ILiNi2O6 (space group R3)
functional: BEEF-vdW
remark: doubtful: it includes the strain energy of another functional's geometry
E_f: -0.8 eV atom⁻¹

Au2Ca2Cu3 (space group C2/m), under uniaxial strain of -2.4% in the [001] direction
functional: r²SCAN
average DOS within approximately ±0.2 eV of the Fermi level: 0.304 states/eV per atom
ΔE vs. the undeformed cell: 2.552 meV atom⁻¹
tension-positive uniaxial stress: -1.740 GPa

AlTi2 (space group Cmcm)
functional: MS-PBEl
atomic volume: 17 Å³ per atom

BiGaIr2Nb2 (space group I-42d)
functional: MACE-MPA-0 (machine-learned potential)
stiffness matrix element C44: 65.18 GPa
Poisson's ratio (Voigt–Reuss–Hill average): 0.328
aggregate compressional wave velocity VP: 4.386 km/s
S-wave velocity of the polycrystalline material: 2.217 km/s
elastic Debye temperature θD: 271.9 K

LiSbSr (space group P6_3/mmc)
functional: optPBE-vdW
theoretical Eg: 0.9 eV

Pd2ZnZr (space group P6_3/mmc)
functional: vdW-DF-cx
atomic volume: 17 Å³ per atom

Al5Ni3Pt2 (space group P4/mmm)
functional: PBEsol
E_f: -0.8 eV atom⁻¹

FeNi4 (space group I4/m)
functional: PBEsol
bulk modulus B: 224 GPa

In2Ir (space group Fddd), under biaxial strain of +1.5% in the (001) plane
functional: r²SCAN
theoretical Eg: 0.0 eV

Au3NbTe4 (space group P-43m)
functional: vdW-DF2
theoretical Eg: 1.0 eV

RbTaP2O8 (space group C2/m), +1.5% uniaxial strain along [001]
functional: PBEsol
atomic volume: 16 Å³ per atom

Al2As3Ga2N (space group P3m1)
functional: MACE-MPA-0 (machine-learned potential)
atomic volume: 20 Å³ per atom

C4H10N12O8 (space group C2/c), at a pressure of 1.5 GPa
functional: HSE06+D3(BJ)
theoretical Eg: 4.2 eV

Co2NiPtSi4 (space group Amm2)
functional: r²SCAN
atomic volume: 12 Å³ per atom

PtNi2Ga (space group I-4m2)
functional: MS2
theoretical Eg: 0.0 eV

GeClBr (space group C2/m)
functional: GLLB-SC
theoretical smallest direct gap: 4.189 eV